DFT results

At the ωB97M-V//r2SCAN+rVV10 level, the reaction Hf(NMe2)3* → Hf(NMe2)2* + NMe2* (further dissociation; following Hf(NMe2)4 → Hf(NMe2)3* + NMe2*; the grafted Hf is bonded to three O of the surface) on unpassivated monoclinic HfO<sub>2</sub>(-111) surface (periodic surface cell, 1.31 nm²) (remark: not checked against measurements) shows a reaction energy of 1.36 eV.
At the DFT-r2SCAN level, interstitial F at the coincidence interface of tetragonal WSi<sub>2</sub>(110) with Ti-terminated TiN(111) (solute at its lowest-energy site, one per 0.71 nm², with TiN strained 1.2% and 0.4% to fit a 4:9 surface-cell match at 0.2° rotation) (remark: an idealized interface, with no sites tried inside the TiN) shows a shortest F-Ti distance from the solute of 2.01 Å, a shortest F-W distance from the solute of 2.08 Å, a shortest F-N distance from the solute of 2.52 Å, a shortest F-Si distance from the solute of 2.54 Å, a Bader charge of the F solute of -0.82 e and a Voronoi volume of the F solute of 10.0 Å³.
At the RPBE level, pseudomorphic Cu on Au(100) (remark: the same calculation in r2SCAN+rVV10 missed its lab check on wetting) shows an energy per atom to add monolayer 1 from the unstrained bulk metal (negative if it wets) of 0.30 eV, an energy per atom to add monolayer 2 from the unstrained bulk metal of 0.06 eV, an energy per atom to add monolayer 3 from the unstrained bulk metal of 0.04 eV, a change in surface energy from the first monolayer, against the bulk metal of 0.54 J/m², a binding energy per atom of the first monolayer against free atoms (positive if bound) of 2.74 eV and an energy per atom to bury the first monolayer under the substrate's top layer of -0.49 eV.
At the r2SCAN with semicore states level, an O atom (bonded to 3 In and 1 Ga at 2.02 to 2.27 Å) in amorphous indium gallium zinc oxide with an atomic ratio of In:Ga:Zn = 2:1:1 (non-defective cell, melt-quench realization 2) (remark: such values missed their lab check; a learned potential made the glass) shows a quadrupole coupling C_Q of ¹⁷O of -3.67 MHz.
At the harmonic transition-state theory on rev-vdW-DF2 level, the elementary step C<sub>2</sub>H<sub>4</sub>* → CH<sub>2</sub>CH* + H* on CH-covered Ru(0001) with 9.8 preadsorbed CH per nm² (cell cross-section 1.02 nm^2) (remark: this method missed its lab check on clean surfaces' barriers; any barrier to entering the layer is left out) shows a log10 of the reaction probability per collision from the gas (300 °C, if the layer doesn't block it) of 0.0.
According to r2SCAN on r2SCAN+rVV10 geometries, a surface Zr atom (bonded to 6 O, and to N of the adsorbate; 1.5 Å below the adsorbate-free surface's top heavy atom) beside intact adsorbed SiMe2(NMe2)2 on hydroxylated monoclinic ZrO2(-111), with 4.5 bridging OH per nm² (coverage 0.75 per nm²) (remark: a bond of the surface opens) has a Bader charge of Zr (ground state) of 2.64 e and a Bader charge of Zr (with the core hole, counting its charge) of 2.69 e.
According to scalar-relativistic ωB97M-V, the V–Rb pair (neutral atoms, isolated) (lowest state found, head-on (180° c.m. scattering), c.m. energies) (remark: not checked against measurements) has a distance of closest approach (at 1000 eV) of 0.565 Å and a distance of closest approach (at 3000 eV) of 0.3898 Å.
According to optB88-vdW//rev-vdW-DF2, an adlayer of atomic N on Si-terminated C49-TiSi2(021) (axes a < c < b) (1.36 nm² cell) (remark: not checked against measurements; the surface itself rearranges; lies above a mixture of thinner and denser layers in rev-vdW-DF2; may be far too high, as forms that rebuild the surface were set aside) has a mean formation energy per adsorbate (11.8 per nm², against N2(g)) of -0.96 eV and a mean formation energy per adsorbate (14.7 per nm², against N2(g)) of -0.98 eV.
According to DFT-r2SCAN, a Ga atom (with a share of the trapped electrons; neighbours O at 1.85, 1.86 and 1.93 Å; nearest metal Zn at 2.50 Å; 2.21 Å from the defect) at interstitial H (charge -1; as a hydroxyl; nearest metals Ga at 2.2 Å, Zn at 2.3 Å, Ga at 2.7 Å, Ga at 2.7 Å and In at 3.0 Å) in amorphous InGaZnO<sub>4</sub> (remark: such values missed their lab check; a learned potential made the glass; metals trap two of the electrons, and in HSE06 such forms are almost never as stable as charge +1) has a quadrupole coupling C_Q of ⁷¹Ga of 6.8 MHz and a field-gradient asymmetry η of 0.51.
At the harmonic transition-state theory on RPBE//rev-vdW-DF2 level, SiCH₃(a) → CH₃(a) + Si(a) on the Co(0001) facet shows a log10 of the forward rate constant in s⁻¹ (200 °C) of -4.5, a log10 of the forward rate constant in s⁻¹ (300 °C) of -1.5, a log10 of the forward rate constant in s⁻¹ (400 °C) of 0.6 and a log10 of the backward rate constant in s⁻¹ (300 °C, per site at unit coverages) of 7.7.
According to rev-vdW-DF2//PBE0-D3(BJ), the gas-phase reaction CHCCHCCHCHO → CHCCCCHCHO + H (remark: not checked against measurements) has a reaction enthalpy at 298 K of 317.2 kJ/mol.
According to transition-state theory on ωB97M-V//r2SCAN+rVV10, the etch step (*Ge)2(*SiH)GeH + HCl(g) → (*Ge)2(*SiH)GeCl + H2(g) (HCl replacing H) on Si0.5Ge0.5(100)-(2×1), with one H on each dimer atom (1.22 nm² cell) (remark: r2SCAN+rVV10 missed its lab check on barriers; one random arrangement of the alloy) has a log10 of the rate of crossing the barrier in s⁻¹ (from the gas at 1 Torr, per free site, 25 °C) of -14.8, a log10 of the rate of crossing the barrier in s⁻¹ (from the gas at 1 Torr, per free site, 250 °C) of -6.9, a log10 of the rate of crossing the barrier in s⁻¹ (from the gas at 1 Torr, per free site, 600 °C) of -2.6, a log10 of the rate constant of crossing the barrier in s⁻¹ (from the adsorbed state, 25 °C) of -8.8 and a log10 of the rate constant of crossing the barrier in s⁻¹ (from the adsorbed state, 250 °C) of 0.3.
At the PBE0-D3(BJ)//ωB97X-D3(BJ) level, MoF<sub>3</sub>Cl<sub>2</sub>⁻ formation by electron attachment to gas-phase MoF<sub>4</sub>Cl<sub>2</sub> with loss of a neutral fluorine atom (remark: not checked against measurements) shows a thermochemical threshold energy at 0 K of -0.44 eV.
At the r2SCAN+rVV10 level, the reaction Si-C + NH3 → Si-NH2 + H-C of one molecule with one Si-C bond in amorphous organosilicate dielectric (SiCOH) with a CH<sub>2</sub> bridge fraction of 0.25 (model composition Si<sub>32</sub>C<sub>16</sub>O<sub>48</sub>H<sub>32</sub>) (typical-bond average, N = 3) (remark: this method missed its lab check on reaction energies; the glass is a bond-switching model) shows a reaction energy (from the free gas and the empty glass, negative if favourable) of 0.20 eV.
At the r2SCAN+rVV10 level, a neutral Sn atom on C's site in H-covered diamond(111) (0.88 nm² cell) (remark: includes a rearrangement of the surface; its k-points omit Γ, so the gap may be too wide) shows a highest occupied level of the slab (with Sn in the third atomic layer, relative to vacuum) of -3.21 eV, a lowest unoccupied level of the slab (with Sn in the third atomic layer, relative to vacuum) of -0.54 eV, a highest occupied level of the slab (with Sn in the fourth atomic layer, relative to vacuum) of -3.27 eV and a lowest unoccupied level of the slab (with Sn in the fourth atomic layer, relative to vacuum) of -0.61 eV.
According to r2SCAN+rVV10, Mg and Sn co-doped wurtzite AlN (8.33% and 8.33% of cation sites, respectively) (unstressed single-domain crystal, disorder represented by a single Al<sub>40</sub>Mg<sub>4</sub>Sn<sub>4</sub>N<sub>48</sub> quasirandom cell) has a clamped-ion piezoelectric constant e33 of -0.40 C/m², an internal-strain part of the piezoelectric constant e33 of 2.04 C/m² and a clamped-ion elastic constant C33 of 444 GPa.